crystal  symmetry  system  functional  remark  total spin-up minus spin-down population of the La atoms [electrons]  total spin-up minus spin-down population of the O atoms [electrons]  total spin-up minus spin-down population of the Si atoms [electrons]  total spin-up minus spin-down population of the Y atoms [electrons]
hexagonal lanthanum(III) oxide  P-3m1, No. 164  Y-Si pair (Y_La–Si_La), Q = 0, S = 1/2, point group ~Cs  r2SCAN on HSE06 geometries  this charge is never the stable one  0.44  0.43  0.00  0.12